Calculated properties

[r2SCAN] Ba3Sc3Ge2SbO14 in P321: reciprocal of the direction-averaged inverse hole effective mass = 4.296 mₑ
[LDA] Cs2PoBr5Cl in #107 (remark: doubtful): reciprocal of the direction-averaged inverse hole effective mass = 1.180 mₑ
[r2SCAN] ordered ZnSe0.2Te0.8 in #82: reciprocal of the direction-averaged inverse hole effective mass = 0.239 mₑ
[r2SCAN+rVV10] CsTlIn2Cl4 in #10 (remark: doubtful): reciprocal of the direction-averaged inverse hole effective mass = 1.382 mₑ
[AM05] MgY2GeO6 in #148 (remark: doubtful): reciprocal of the direction-averaged inverse hole effective mass = 1.126 mₑ
[rMS-RPBEl] Ag3NbSe4 in #215: reciprocal of the direction-averaged inverse hole effective mass = 0.667 mₑ
[PBEsol] BaSrCaAs2 in #36: reciprocal of the direction-averaged inverse hole effective mass = 0.519 mₑ, shear modulus (VRH average) = 17.67 GPa, Hill Young's modulus E_H = 44.82 GPa, VRH Poisson's ratio = 0.268, polycrystalline P-wave velocity = 3.631 km s⁻¹
[PBEsol] InAl2B2N5 in Imm2 (remark: doubtful): reciprocal of the direction-averaged inverse hole effective mass = 0.755 mₑ
[rSCAN] VSbO5 in C2/c (remark: doubtful): reciprocal of the direction-averaged inverse hole effective mass = 3.786 mₑ
[PBEsol] Mg2CdHgS3Se in #6: reciprocal of the direction-averaged inverse hole effective mass = 0.401 mₑ, shear modulus (VRH average) = 16.11 GPa, Hill Young's modulus E_H = 44.09 GPa, VRH Poisson's ratio = 0.368, polycrystalline P-wave velocity = 4.129 km s⁻¹
[r2SCAN] MgCdZn3Se5 in Imm2: reciprocal of the direction-averaged inverse hole effective mass = 0.357 mₑ
[mBJ] CdMg3O4 in Cmmm (remark: doubtful): reciprocal of the direction-averaged inverse hole effective mass = 1.536 mₑ
[r2SCAN+D3(BJ)] AuSbS2 in #6 (remark: doubtful): reciprocal of the direction-averaged inverse hole effective mass = 1.423 mₑ
[PBEsol] Li2Ca2PAs in #187: reciprocal of the direction-averaged inverse hole effective mass = 0.226 mₑ, shear modulus (VRH average) = 41.90 GPa, Hill Young's modulus E_H = 98.41 GPa, elastic stiffness constant C11 = 119.7 GPa, elastic stiffness constant C12 = 26.25 GPa
[optB88-vdW] Li2Tl2STe3 in C2: reciprocal of the direction-averaged inverse hole effective mass = 0.239 mₑ
[EV93] PbZn3SeTe3 in #25: reciprocal of the direction-averaged inverse hole effective mass = 0.659 mₑ
[vdW-DF-cx] Li2AuBr in #225 (remark: doubtful: the gap is so narrow that the bands may be inverted): reciprocal of the direction-averaged inverse hole effective mass = 0.109 mₑ
[r2SCAN] ordered SrAs0.25P2.75 in #1 (remark: doubtful): reciprocal of the direction-averaged inverse hole effective mass = 0.685 mₑ
[HSE06] KTlCu2BrCl3 in #1: reciprocal of the direction-averaged inverse hole effective mass = 1.441 mₑ, shear modulus (VRH average) = 3.34 GPa, Hill Young's modulus E_H = 8.81 GPa, maximum zone-centre vibrational frequency of the computational cell = 383.3 cm-1, VRH Poisson's ratio = 0.319, polycrystalline P-wave velocity = 1.821 km s⁻¹
[r2SCAN+D3(BJ)] NbVO5 in #31: reciprocal of the direction-averaged inverse hole effective mass = 2.144 mₑ, maximum zone-centre vibrational frequency of the computational cell = 996.2 cm-1
[r2SCAN] ZnGe2O5 in #15 (remark: doubtful): reciprocal of the direction-averaged inverse hole effective mass = 2.419 mₑ
[mBEEF] LiLaRhSb in #216: reciprocal of the direction-averaged inverse hole effective mass = 0.309 mₑ
[optB88-vdW] Na2CuPS4 in #82: reciprocal of the direction-averaged inverse hole effective mass = 1.764 mₑ
[HSEsol+SOC] ordered CdS0.25Te0.75 in #121: reciprocal of the direction-averaged inverse hole effective mass = 0.205 mₑ